Formula, Space group, Case, Method, Calculated band gap [eV], experiment
SnPbMgSe3(11-20) surface, No. 156, t_film = 10.3 Å, HSE, 1.15, -
delafossite AgInO2, R-3m, -, HSE, 1.64, band gap = 2.0 eV
Ga2TeS, No. 164, "2D form, 2-layer", HSE06+D3, 1.56, -
NiMgSi(010) surface, No. 62, t_film = 11.9 Å, HSE, 0.00, -